compound & symmetry & system & functional & remark & result \\
\hline
LaCu3Ge2 & No. 194 & (10-10) face, 7.1 Å thick layer & HSE06 hybrid DFT & - & work function Φ 3.52 eV \\
Y8Al & No. 139 & (110) face, 14.8 Å thick layer & r2SCAN meta-GGA & - & surface energy 1.05 J/m^2 \\
Mg4IrPtIn2 & No. 187 & (11-20) face, 4.6 Å thick layer & r2SCAN meta-GGA & - & work function Φ 3.79 eV \\
Cd3Zn2SeTe4 & No. 160 & (11-20) face, 8.8 Å thick layer & DFT (PBEsol) & - & valence band maximum below the vacuum level 5.33 eV \\
SrMgPt2Zn & No. 119 & - & DFT (PBEsol) & - & C33 142.2 GPa; C44 33.59 GPa; polycrystalline Poisson's ratio ν (Hill average) 0.348; isotropic aggregate VP 3.684 km/s; speed of sound (shear waves, polycrystal) 1.779 km/s; Debye characteristic temperature from elastic data 218.9 K \\
Mg6STe4Se & No. 5 & - & DFT (PBEsol) & doubtful & mean electronic dielectric constant ε∞ 8.062; polarization-averaged long-wavelength refractive index 2.839 \\
Sr2Pt4NiGe3 & P-4m2 & Ga substituting for Pt (site 2 of 3), 6.25% Ga & HISS & - & near-Fermi-level density of states (DOS, window half-width ≈ 0.4 eV) 0.409 states/eV per atom \\
TiTa2V3C3 & P3m1 & N substituting for C (site 2 of 3), 8.33% N & DFT (PBEsol) & - & near-Fermi-level density of states (DOS, window half-width ≈ 0.4 eV) 0.638 states/eV per atom \\
stannite Cu2CdSiTe4 & - & point defect Ru_Cd, 1 in every 4 substituted & HSE06 hybrid DFT & doubtful: a hybrid seldom loses a moment, so this one has probably kept a false state from its start & calculated highest occupied to lowest unoccupied eigenvalue gap 0.000 eV; total spin magnetic moment of the cell 0.000 Bohr magnetons; largest local magnetic moment (spin contribution) 0.000 Bohr magnetons \\
Sr8AuAs5 & No. 82 & - & HSE06 hybrid DFT & - & calculated largest spacing between adjacent energy levels near the Fermi level 1.531 eV; calculated highest occupied to lowest unoccupied eigenvalue gap 1.531 eV \\
Fe2Co3 & No. 139 & point defect Fe_Co[0] (8-fold site), 25-atom simulation cell & DFT (PBEsol) & - & near-Fermi-level density of states (DOS, window half-width ≈ 0.4 eV) 0.845 states/eV per atom; spin polarisation near the Fermi level -53.38 %; total spin magnetic moment of the cell 52.66 Bohr magnetons; largest local magnetic moment (spin contribution) 2.708 Bohr magnetons \\
A-type Y2O3 & P-3m1 & Mo substituting for Y, 1 in 12 & r2SCAN meta-GGA & doubtful: two programs disagree under PBEsol & largest local magnetic moment (spin contribution) 2.421 Bohr magnetons \\
Rb2TiBr4Cl2 & I4/mmm & - & r2SCAN meta-GGA & - & V/N 31.1 Å3/atom \\
WMo5N3 & No. 156 & point defect Mo_W[0], pure-element reservoirs, 36-atom supercell & r2SCAN meta-GGA & - & formation enthalpy -0.25 eV \\
Ti8N4O & No. 115 & point defect v_N[0] (site 1 of 3), pure-element reservoirs, 26-atom supercell & DFT-LDA & doubtful: it includes the strain energy of another functional's geometry & formation enthalpy 4.58 eV \\
SnGe4S2Te3 & No. 8 & - & HSE06 hybrid DFT & - & calculated largest spacing between adjacent energy levels near the Fermi level 0.510 eV; calculated highest occupied to lowest unoccupied eigenvalue gap 0.510 eV \\
Y2PtIn & No. 123 & (110) face, 10.0 Å thick layer & optB88-vdW & - & work function Φ 2.98 eV \\
MnIr2Co & No. 123 & point defect Cr_Mn, 1 in every 8 substituted & BEEF-vdW & doubtful: it includes the strain energy of another functional's geometry & ΔE_sub -0.30 eV \\
MnCr2TeO8 & No. 65 & (010) face, 9.6 Å thick layer & r²SCAN+rVV10 & not the ground state & net magnetic moment μ 0.75 Bohr magnetons per atom \\
Cs2OsO2Cl4 & No. 139 & - & HSE06 hybrid DFT & - & formation enthalpy -1.38 eV/atom \\
Hf6C & P-31m & - & r²SCAN+SOC & doubtful: the average over energy may be far from the value at the Fermi level itself, and can even change the other way & near-Fermi-level density of states (DOS, window half-width ≈ 0.4 eV) 0.701 states/eV per atom \\
Cu2HfS3 & P21/m & (010) surface, 7.3 Å film & r2SCAN meta-GGA & - & mean nearest-neighbour (NN) spacing 2.258 Å; geometric slab thickness excluding atomic radii 6.144 Å; minimum distance between any two atoms 2.173 Å \\
KNa2P & No. 59 & (100) face, 14.7 Å thick layer & TASK & - & E_vac − E_CBM 1.09 eV \\
MgCd2Zn2Se5 & R3m & - & HSE06 hybrid DFT & - & a-axis lattice constant 4.186 Å; c 51.56 Å; ρ 4.932 g/cm3; mean nearest-neighbour (NN) spacing 2.539 Å; minimum distance between any two atoms 2.465 Å \\
Ta6Mo & R-3 & (10-10) surface, 10.5 Å film & HSE06 hybrid DFT & doubtful: it includes the strain energy of another functional's geometry & surface energy 2.95 J/m^2 \\
TiNbF6 & No. 225 & point defect Ti_Nb[0], 32-atom simulation cell & PBEsol+DMFT & - & maximum dynamically screened moment of a d shell in the paramagnetic state 1.883 Bohr magnetons; largest equal-time local magnetic moment of any d shell 2.044 Bohr magnetons \\
Ba2AgZn7 & P-4m2 & Al substituting for Zn (site 3 of 5), 1 in 28 & r²SCAN+D4 & - & near-Fermi-level density of states (DOS, window half-width ≈ 0.4 eV) 0.560 states/eV per atom \\
Ta8CaPd7 & Cm & middle pair & HSE06 hybrid DFT & - & near-Fermi-level density of states (DOS, window half-width ≈ 0.4 eV) 0.565 states/eV per atom \\
AlP & No. 136 & (001) face, 3.9 Å thick layer & HSE06 hybrid DFT & - & E_vac − E_CBM 3.33 eV \\
Sn6SiO8 & No. 119 & point defect Ti_Sn, 1 in every 12 substituted & r²SCAN+D3(BJ) & doubtful: the moment doesn't fit the electron count, so bands are partly filled on this k-mesh & calculated largest spacing between adjacent energy levels near the Fermi level 0.507 eV; calculated highest occupied to lowest unoccupied eigenvalue gap 0.000 eV \\
TaPd6Zn & P4/mmm & neutral Zn vacancy, 32-atom cell, from the pure elements & DFT (PBEsol) & - & formation enthalpy 2.83 eV \\
BaPtGa3 & - & film, in (100) orientation,, ca. 11 Å thick, outermost gallium exchanged for germanium & r2SCAN meta-GGA & - & near-Fermi-level density of states (DOS, window half-width ≈ 0.2 eV) 0.537 states/eV per atom \\